Within r2SCAN, Sn3SbTe2 [Pnma] is found to have a magnetic moment of 0.00 μ_B/atom.
SrNb₂O₃(PO₄)₂ [R3̄c, No. 167] was studied in HSE06, where its magnetic moment equals 0.00 μ_B/atom.
ScGaO3 [C2/m] was studied in HSE06, where its magnetic moment equals 0.00 μ_B/atom.
YGaN₂ [Pmma, No. 51] was studied in r2SCAN, where its magnetic moment equals 0.00 μ_B/atom.
ZrCu₈In₃ [R3m, No. 160] was studied in r2SCAN+rVV10, where its magnetic moment equals 0.00 μ_B/atom.
YNb₂Al₄ [I4/mmm, No. 139] was studied in r2SCAN, where its magnetic moment equals 0.00 μ_B/atom.
ZnHfO₃ [R3c, No. 161] was studied in r2SCAN, where its magnetic moment equals 0.00 μ_B/atom.
Ag₂In₂Te₃S [C2, No. 5] was studied in r2SCAN+rVV10, where its magnetic moment equals 0.00 μ_B/atom.
Within r2SCAN, La₃GaSe₆ [Cmc2₁, No. 36] is found to have a magnetic moment of 0.00 μ_B/atom.
Within r2SCAN+U, Ba₂V₂O₇ [P1̄, No. 2] is found to have a magnetic moment of 0.00 μ_B/atom.
Within r2SCAN, CaHf5O11 [Cmcm] is found to have a magnetic moment of 0.00 μ_B/atom.
MgHf₂O₅ [Cmcm, No. 63] was studied in r2SCAN, where its magnetic moment equals 0.00 μ_B/atom.
Within r2SCAN, Sr₂OTe [P4/nmm, No. 129] is found to have a magnetic moment of 0.00 μ_B/atom.
β-HgCrO₄ was studied in HSE06+D3, where its magnetic moment equals 0.00 μ_B/atom.
Cd2Ge2AsP3 [C2] was studied in HSE06, where its magnetic moment equals 0.00 μ_B/atom.
Within HSE06, K₂Sb₄O₁₁ [C2/m, No. 12] is found to have a magnetic moment of 0.00 μ_B/atom.